Formula	System	Method	Remark	Quadrupole coupling C_Q of ²H [MHz]	Field-gradient asymmetry η
amorphous indium gallium oxide with an atomic In:Ga ratio of 1:2	H atom (neighbours Ga at 1.72 Å (which has 4 O), In at 2.01 Å (5 O); nearest O at 2.52 and 2.53 Å) at an O vacancy holding one H (charge +1; as H on metal; the missing O was bonded to 1 In and 2 Ga; nearest metals Ga at 1.9 Å, In at 2.3 Å, Ga at 2.5 Å, Ga at 2.8 Å and Ga at 3.5 Å)	r²SCAN	such values missed their lab check, which had only other elements; a learned potential made the glass	0.053	0.23